Calculated properties

Task: estimate the PBEsol result for RhAl3 in P4/nmm.
Answer: mean density of states in a window of roughly ±0.2 eV centred on E_F 0.429 states/eV per atom, G_VRH 48.71 GPa, Young's modulus (Voigt–Reuss–Hill average) 128.3 GPa, single-crystal elastic constant C11 195.0 GPa, single-crystal elastic constant C12 62.10 GPa and single-crystal elastic constant C13 97.10 GPa

Q: What does HISS give for VSb2 in I4/mcm?
A: The lowest ω_opt(Γ) (< 0 if imaginary) is 118.5 cm⁻¹.

Q: What does HSE06 give for Mg3RhCd2 in P4/mmm, No. 123 (in the Mg3RhAg2 lattice)?
A: The calculated E_gap is 0.00 eV.

Task: estimate the r2SCAN result for Cd2MnI6 in P-31m, No. 162 (in the Ca2MnI6 lattice).
Answer: highest spin magnetic moment among all atomic sites 4.494 Bohr magnetons

Task: estimate the MGGAC result for ZrMo2O8 in Pmn2_1, No. 31 (-1% strain applied along the [010] axis).
Answer: calculated minimum direct energy gap 3.924 eV

Task: estimate the HSE06 result for NbGeP in P4/nmm, No. 129.
Answer: formation energy -0.62 eV/atom

Task: estimate the LDA result for TlNbO4 in P2/c, No. 13.
Answer: calculated E_gap 2.13 eV

Q: What does r2SCAN give for Cu2ZnSnS2Se2 in Fmm2, No. 42?
A: The lattice constant a is 7.794 Å, the b is 7.878 Å, the cell length c is 11.15 Å, the volumetric mass density is 5.173 g/cm³, the average nearest-neighbor distance is 2.352 Å and the Se–neighbour distance averaged over the 4 closest atoms is 2.466 Å.

Task: estimate the r2SCAN+rVV10 result for rucklidgeite (PbBi2Te4).
Answer: cell volume per atom 34.8 Å³ per atom

Task: estimate the PBEsol result for RhGeO4 in Cmmm, No. 65.
Answer: lowest ω_opt(Γ) (< 0 if imaginary) 128.3 cm⁻¹

Task: estimate the vdW-DF result for Tl3H2F in I4/mmm, No. 139 (in the K3H2F lattice).
Answer: mean density of states in a window of roughly ±0.2 eV centred on E_F 0.107 states/eV per atom

Q: What does SCAN0 give for Ge2ClF5 in I4mm, No. 107?
A: The calculated E_gap is 5.48 eV.

Task: estimate the PBEsol result for Nb3Co in Fm-3m, No. 225.
Answer: single-crystal elastic constant C44 70.96 GPa, Poisson's ratio (Voigt–Reuss–Hill average) 0.320, isotropic aggregate V_P 5.862 km/s, transverse acoustic velocity v_T in polycrystalline form 3.016 km/s and Debye temperature (elastic) 403.3 K

Q: What does PBEsol give for AgRhS2 in R3m, No. 160?
A: The total energy with respect to the R-3m structure is 35.77 meV/atom, the hole eff. mass (directional harmonic avg.) is 1.677 m₀, the G_VRH is 31.48 GPa, the Young's modulus (Voigt–Reuss–Hill average) is 86.08 GPa and the Poisson's ratio (Voigt–Reuss–Hill average) is 0.367.

Q: What does PBEsol give for Ra3CaO4 in Cmmm (remark: without LO-TO splitting)?
A: The highest Γ-point phonon frequency is 419 cm⁻¹.

Task: estimate the HSE12s result for Zr4Ga2CN in P-3m1, No. 164.
Answer: calculated E_gap 0.00 eV

Q: What does BLYP give for SnPb4Se2Te3 in R3m, No. 160 (remark: doubtful: it includes the strain energy of another functional's geometry)?
A: The formation energy is -0.41 eV/atom.

Q: What does r2SCAN+SOC give for SnGe in Imm2, No. 44?
A: The mean density of states in a window of roughly ±0.2 eV centred on E_F is 0.020 states/eV per atom.

Task: estimate the PBEsol result for V3RuN in Pm-3m, No. 221.
Answer: formation energy -0.64 eV/atom

Q: What does r2SCAN+SOC give for HfTaB4 in Pmmm, No. 47 (in the HfZrB4 lattice)?
A: The mean density of states in a window of roughly ±0.2 eV centred on E_F is 0.252 states/eV per atom.

Task: estimate the HISS result for PdNiGeSi in Pmc2_1, No. 26.
Answer: mean density of states in a window of roughly ±0.2 eV centred on E_F 0.184 states/eV per atom

Q: What does PBEsol give for MgCdSeTe in R3m, No. 160?
A: The Debye temperature (elastic) is 184.7 K.

Q: What does RS-DDH give for TlNbOBr4 in C2, No. 5?
A: The calculated minimum direct energy gap is 2.471 eV.

Q: What does HSE06 give for Ti3Ir2NiZnAl2 in Amm2, No. 38?
A: The calculated E_gap is 0.00 eV.

Q: What does HSE06 give for Cu2InGaS4 in I-4, No. 82 (+0.75% strain applied along the [110] axis)?
A: The cell length c is 10.82 Å, the volumetric mass density is 4.500 g/cm³, the average nearest-neighbor distance is 2.331 Å, the shortest bond length from In to its first coordination sphere is 2.471 Å, the longest center-to-vertex distance in the In coordination polyhedron is 2.473 Å and the mean lateral strain ε_lat is -0.222 %.

Q: What does r2SCAN+rVV10+SOC give for Pb4SiGe3 in R3m, No. 160 (remark: doubtful: it includes the strain energy of another functional's geometry)?
A: The formation energy is 0.33 eV/atom.

Q: What does TM give for NaLiAl2O4 in R-3m (1 + 1 superlattice)?
A: The electron effective mass is 0.51 m₀.

Experimentally, VH (phase not stated) has a density of 5.4 g/cm³.
Task: estimate the r2SCAN result for VH in Cccm, No. 66.
Answer: volumetric mass density 5.495 g/cm³, average nearest-neighbor distance 1.761 Å, lattice constant a 3.177 Å, b 4.404 Å, cell length c 4.489 Å and average of the 4 shortest interatomic distances from the V site 1.761 Å

Q: What does r2SCAN give for La3CuN3 in P4/mmm, No. 123?
A: The formation energy is -1.29 eV/atom.

Task: estimate the r2SCAN result for GeSi5C6 in Pmm2, No. 25 (in the SnSi5C6 lattice).
Answer: average nearest-neighbor distance 1.923 Å and average of the 4 shortest interatomic distances from the Ge site 1.997 Å

Task: estimate the LDA result for Sc2SeTe in P6_3/mmc, No. 194.
Answer: cell volume per atom 21.8 Å³ per atom

Task: estimate the r2SCAN result for Ga2Al3As5 in I-4m2, No. 119.
Answer: lowest ω_opt(Γ) (< 0 if imaginary) 65.31 cm⁻¹, lattice thermal conductivity (κ_xx + κ_yy + κ_zz)/3 at 300 K 38.44 W/m-K, 300 K lattice thermal conductivity (LTC) transverse to the c axis 44.72 W/m-K and orientation-averaged phonon thermal conductivity at 300 K for isotopically pure material 39.01 W/m-K